Simulation summary

At the mBEEF level, Rh3Ni7 (C2/m) (+2% biaxial strain in the (100) plane) shows a calculated band gap of 0.00 eV.

According to PBEsol, BaGa$_4$O$_7$ (Pmn2$_1$) has a calculated band gap of 2.78 eV.